Simulation summary

The reaction Hacac → acac* + H* (by O-H scission; Hacac = acetylacetone (enol)) on clean Pt(111) (A = 1.07 nm² per cell) was studied in r²SCAN+rVV10 (remark: its electronic state is in doubt), where its Bader charge on the reacting Pt atom in the transition state equals 0.15 e and its Bader charge on the reacting H atom in the transition state equals 0.32 e.